Calculated properties

Formula  Symmetry  Case  Theory  Remark  Result
strontium iron hafnium oxide SrFe2HfO6  R32  lattice fixed to that of SrAl2HfO6  LDA  -  density of states within about 0.2 eV of the Fermi level 0.431 states/eV per atom; spin polarisation near the Fermi level -63.99 %; largest spin moment on one atom 2.415 μB
YPb3  Pm-3m  -  PBE  doubtful: the k-mesh, or the interpolation on it, may be too coarse  density of states within about 0.2 eV of the Fermi level 0.529 states/eV per atom; mean Fermi velocity 5.965 10⁵ m/s
zirconium nickel telluride Zr6NiTe2  P-62m  -  PBEsol  -  density of states within about 0.2 eV of the Fermi level 0.598 states/eV per atom
Heusler Co2MnSb  Fm-3m  -  PBEsol  doubtful  density of states within about 0.2 eV of the Fermi level 0.527 states/eV per atom; spin polarisation near the Fermi level -15.11 %